Compound & Symmetry & Case & Theory & Remark & Result \\
\hline
2H-BaNiO3(11-20) & P63/mmc & t_film = 8.4 Å & r2SCAN & - & surface energy σ 1.05 J/m^2 \\
Au6ZnGa & C2/m & neutral Au vacancy (next to 12 Au), 32-atom cell & PBEsol & - & mean outward displacement of first-shell atoms from the defect site -0.053 Å; maximum change in position of a host atom 0.097 Å \\
LiSeAsS(010) surface & Cm, No. 8 & 13.2 Å film & PBEsol & - & surface energy σ 0.23 J/m^2 \\
sodium nickel oxide (NaNiO$_2$) & P2$_1$/c, No. 14 & (110) face, 11.7 Å film & HSE06 & - & net magnetization 0.25 μ_B/atom \\
calcium cobalt fluoride (CaCoF$_4$) & I4$_1$/a, No. 88 & (001) face, 10.9 Å film & HSE06 & - & net magnetization 0.50 μ_B/atom \\
nickel vanadium sulfide (NiV$_2$S$_4$) & P-1, No. 2 & Ti$_{V}$ defect, 1 in 10 & HISS & - & D(E) averaged from about 0.4 eV below to about 0.4 eV above E$_F$ 0.142 states/eV per atom \\
CuPt-ordered Ga$_2$PAs & - & Li$_{i}^{0}$ defect, 28-atom cell, from the pure elements & rSCAN & doubtful: it includes the strain energy of another functional's geometry & energy of formation 0.76 eV \\
Cd$_2$ZnSSe$_2$ & P3m1, No. 156 & Vac$_{S}^{0}$ defect (next to 1 Cd and 3 Zn), 36-atom cell, from the pure elements & LDA & doubtful: it includes the strain energy of another functional's geometry & energy of formation 3.15 eV \\
Cd4Zn4S5Te3 & P3m1 & neutral Zn vacancy (next to 4 Te), 48-atom cell & r2SCAN & doubtful: the moment doesn't fit the electron count, so bands are partly filled on this k-mesh & total spin moment m$_s$ of the cell 0.534 μB; largest local spin magnetic moment μ$_{spin}$ 0.056 μB \\
ZrCuAl & P-6m2 & neutral Zr vacancy (site 2 of 2), 36-atom cell, from the pure elements & SOGGA & doubtful: it includes the strain energy of another functional's geometry & energy of formation 3.73 eV \\
Y5S6 & C2/m & - & r2SCAN & - & D(E) averaged from about 0.4 eV below to about 0.4 eV above E$_F$ 0.351 states/eV per atom \\
potassium sodium plutonium chloride (KNaPuCl$_6$) & Cm, No. 8 & - & PBEsol & - & largest local spin magnetic moment μ$_{spin}$ 4.280 μB \\
palladium selenide (PdSe$_2$) & Pa-3, No. 205 & Cr$_{Pd}$ defect, 1 in 8 & LDA & - & D(E) averaged from about 0.4 eV below to about 0.4 eV above E$_F$ 0.600 states/eV per atom; spin polarization near E$_F$ -5.27 %; total spin moment m$_s$ of the cell 2.105 μB; largest local spin magnetic moment μ$_{spin}$ 2.402 μB \\
intermetallic HfRhAl(010) surface & Pnma, No. 62 & 8.5 Å film & r2SCAN+SOC & - & D(E) averaged from about 0.2 eV below to about 0.2 eV above E$_F$ 0.527 states/eV per atom \\
BaAu2Sn2 & P4/nmm & - & PBEsol & - & computed bandgap 0.00 eV \\
intermetallic AuAl & Cmcm, No. 63 & Ga$_{Al}$ defect, 1 in 12 & vdW-DF-C09 & - & D(E) averaged from about 0.4 eV below to about 0.4 eV above E$_F$ 0.255 states/eV per atom \\
Fe3RhPd2 & Cmmm & (100) surface, 7.5 Å film & MS1 & - & net magnetization 1.89 μ_B/atom \\
HfTi3In2Al2 & I4mm & - & PBEsol & - & compression modulus 114 GPa \\
iron nickel telluride (FeNiTe) & P-3m1, No. 164 & - & LDA & - & compression modulus 65 GPa \\
O2I & P21/c & neutral O vacancy (site 4 of 4), 24-atom cell, O-rich & rev-vdW-DF2 & doubtful: it includes the strain energy of another functional's geometry & energy of formation 1.29 eV \\
intermetallic IrIn$_3$(010) surface & Cmcm, No. 63 & 9.6 Å film & optB88-vdW & doubtful: it includes the strain energy of another functional's geometry & surface energy σ 0.85 J/m^2 \\
aluminum hafnium zirconium carbide (Al$_4$Hf$_2$ZrC$_6$) & R-3m, No. 166 & Vac$_{Zr}^{0}$ defect, 52-atom cell & SG4 & - & D(E) averaged from about 0.4 eV below to about 0.4 eV above E$_F$ 0.270 states/eV per atom \\
Ga$_2$Al$_2$P$_3$As & P3m1, No. 156 & - & HSE06 & - & computed bandgap 2.10 eV \\
NbMoSe3Te & Pmn21 & - & rVV10 & - & compression modulus 43 GPa \\
intermetallic SrMgCu$_2$Ga$_2$ & C2/m, No. 12 & Ca$_{Mg}$ defect, 1 in 4 & r2SCAN & - & lattice constant a 7.506 Å; b 4.335 Å; c-axis lattice parameter 7.388 Å; average bond length at the dopant site (12 nearest neighbors) 2.902 Å; volumetric strain based on volume per atom 2.683 % \\
intermetallic Ta$_3$Pd & Pm-3n, No. 223 & Zn$_{Pd}$ defect, 1 in 8 & HSE06 & - & ΔE$_{sub}$ 0.98 eV \\
HfTi2V2N5 & I4/mmm & Zr substituting for Hf, 1 in 5 & r2SCAN & doubtful: the cells may differ in a second way, such as a distortion that only some of them made, so their differences needn't come from the stated change & lattice constant a 3.022 Å; c-axis lattice parameter 21.35 Å; average bond length at the dopant site (6 nearest neighbors) 2.180 Å; volumetric strain based on volume per atom 0.554 % \\
BaLa2Co & P-3m1 & (11-20) surface, 8.1 Å film & HSE06 & - & work function 2.57 eV \\
intermetallic LaSc$_2$Ga$_4$(100) surface & Immm, No. 71 & 8.1 Å film & PBEsol & - & D(E) averaged from about 0.2 eV below to about 0.2 eV above E$_F$ 0.987 states/eV per atom \\
Co & - & (0001) film, about 10 Å thick, with Rh for the outermost Co & PBEsol & - & mean NN distance 2.441 Å; thickness between the outermost atoms 8.204 Å; substituent–host NN distance in the slab 2.551 Å \\
intermetallic Ni$_8$Cu$_2$Au & C2/m, No. 12 & - & PET-OMat-S (machine-learned potential) & - & mean atomic volume 11.6 Å³ per atom \\
magnesium aluminum selenide (Mg$_2$Al$_2$Se$_5$) & P-3m1, No. 164 & - & rev-vdW-DF2 & - & mean atomic volume 23.4 Å³ per atom \\